First-principles data

SrGa₂H₂ in P3̄m1, No. 164, neutral vacancy on the strontium sublattice, pure-element reservoirs, 40-atom supercell
functional: PBEsol
remark: doubtful
energy of formation: 3.67 eV

MgZnO2 in P3m1, Mn substituting for Zn, under +3% of biaxial strain in the (0001) plane, 1 in 9
functional: PBEsol
substitutional energy: 0.46 eV

CaZrPt₆B in P4mm, No. 99, neutral vacancy on the calcium sublattice, pure-element reservoirs, 36-atom supercell
functional: PBEsol
energy of formation: 3.81 eV

CoAgAs₄ in P2₁/c, No. 14
functional: PBEsol
electronic DOS in a window of about ±0.4 eV centered on the Fermi energy: 0.473 states/eV per atom

VW₂N₃ in R32, No. 155, neutral vacancy on the vanadium sublattice, 24 atoms per supercell
functional: RPBE
electronic DOS in a window of about ±0.4 eV centered on the Fermi energy: 0.323 states/eV per atom

V₂CB, slab model of the (110) surface, ~8 Å slab cut parallel to the {100} planes of the cubic parent structure
functional: LDA
work function Φ: 4.89 eV

HfPbGeSiO₈ in P1̄, No. 2
functional: r2SCAN
E_form: -2.27 eV atom⁻¹

θ-Al₂O₃ in C2/m, No. 12, (001) surface, 5.5 Å thin film
functional: r2SCAN
IP: 6.84 eV

Zr4CrN5 in Immm, (010) surface, 4.5 Å film
functional: HSE06
maximum local spin moment: 2.771 μB

PdAuSn₂ in P3̄m1, No. 164, (101̄0) surface, 14.7 Å thin film
functional: PBE
surface energy: 0.67 J m-2

ordered Ta₀.₅Nb₀.₅P in Pc, No. 7, (010) surface, 14.1 Å thin film
functional: PBE
remark: doubtful: so small a gap may close between the k-points
theoretical band gap: 0.02 eV

ordered Si₀.₅Ge₂.₅N₄ in Pm, No. 6, neutral vacancy on the nitrogen sublattice (site 1 of 8), 28 atoms per supercell
functional: r2SCAN
mean outward displacement of first-shell atoms from the defect site: -0.095 Å
largest displacement magnitude among host-lattice atoms: 0.275 Å

MgGa₂O₄ in R3m, No. 160, neutral vacancy on the magnesium sublattice (4-fold site), 28 atoms per supercell
functional: PBE
net spin magnetization integrated over the cell: 2 μB
maximum local spin moment: 0.550 μB

ordered Ga₀.₇₅Al₀.₂₅As in Amm2, No. 38, neutral vacancy on the gallium sublattice (site 1 of 2), 32 atoms per supercell
functional: PBEsol
mean outward displacement of first-shell atoms from the defect site: -0.258 Å
largest displacement magnitude among host-lattice atoms: 0.278 Å

Pb₃ZrTi₂O₉ in P4mm, No. 99, substitutional antimony on the lead site (site 3 of 3), substituted fraction x = 1/6
functional: PBE
remark: doubtful
substitutional energy: 1.61 eV

Pd in Fm-3m
functional: r2SCAN
avg. Fermi velocity vF: 2.977 10⁵ m/s